First-principles data

crystal	system	functional	remark	excess s-electron population in the atomic sphere over that of the same atom in the absence of the defect
amorphous gallium-zinc oxide (2:1 Ga:Zn)	Ga atom (with a share of the trapped electrons; neighbours O at 1.83, 1.97 and 2.00 Å; nearest metal Ga at 2.46 Å; 2.41 Å from the defect) at interstitial H (charge -1; as a hydroxyl; nearest metals Zn at 2.4 Å, Ga at 2.4 Å, Ga at 2.4 Å, Zn at 2.5 Å and Ga at 2.6 Å)	r2SCAN	a learned potential made the glass; metals trap two of the electrons; includes a lasting rearrangement of the glass	0.13
amorphous indium-zinc oxide (1:2 In:Zn)	Zn atom (with a share of the trapped electrons; neighbours O at 1.87, 2.04 and 2.07 Å; nearest metal Zn at 2.41 Å; 1.91 Å from the defect) at an O vacancy with one H 2.9 Å away (charge -1; as H on metal; the missing O was bonded to 1 In and 3 Zn; the metals nearest to the vacant site are Zn at 1.5 Å, Zn at 1.6 Å, Zn at 1.9 Å, In at 2.7 Å and In at 2.9 Å)	r2SCAN	a learned potential made the glass; metals trap two of the electrons, and in HSE06 such forms are almost never as stable as charge +1	0.07
amorphous phase of In-Ga-Zn-O with 3:1:1 cation stoichiometry	Ga atom (with a share of the trapped electrons; neighbours O at 1.86, 1.90 and 1.91 Å; nearest metal In at 2.70 Å; 1.71 Å from the defect) at an O vacancy with one H 2.9 Å away (charge -1; as H on metal; the missing O was bonded to 2 In, 1 Ga and 1 Zn; the metals nearest to the vacant site are In at 1.4 Å, Ga at 1.7 Å, In at 2.5 Å, Zn at 2.5 Å and In at 3.6 Å)	r2SCAN	a learned potential made the glass; metals trap two of the electrons, and in HSE06 such forms are almost never as stable as charge +1	0.07
amorphous In-Ga oxide (In:Ga = 1:5)	In atom (with a share of the trapped electrons; neighbours O at 2.12, 2.17, 2.29 and 2.48 Å; nearest metal Ga at 2.58 Å; 2.09 Å from the defect) at an O vacancy holding one H (charge -1; as H on metal; the missing O was bonded to 1 In and 2 Ga; nearest metals Ga at 1.8 Å, In at 2.1 Å, Ga at 2.1 Å, Ga at 3.4 Å and Ga at 3.6 Å)	r2SCAN	a learned potential made the glass; metals trap two of the electrons, and in HSE06 such forms are almost never as stable as charge +1	0.23
amorphous phase of In-Ga-Zn-O with 1:3:6 cation stoichiometry	Zn atom (with a share of the trapped electrons; neighbours O at 1.91 and 1.91 Å; nearest metal Ga at 2.45 Å; 1.52 Å from the defect) at an O vacancy (charge 0; the missing O was bonded to 1 Ga and 3 Zn; nearest metals Zn at 1.5 Å, Ga at 1.6 Å, Zn at 2.0 Å, Zn at 2.7 Å and Zn at 3.5 Å)	r2SCAN	a learned potential made the glass	0.07
amorphous In-Zn oxide (In:Zn = 1:5)	Zn atom (with a share of the trapped electrons; neighbours O at 1.85 and 2.10 Å; nearest metal Zn at 2.42 Å; 3.02 Å from the defect) at interstitial H (charge -1; as a hydroxyl; nearest metals Zn at 2.4 Å, Zn at 2.4 Å, In at 2.6 Å, Zn at 2.7 Å and In at 2.9 Å)	r2SCAN	a learned potential made the glass; it may ionize in a larger cell; metals trap two of the electrons, and in HSE06 such forms are almost never as stable as charge +1	0.15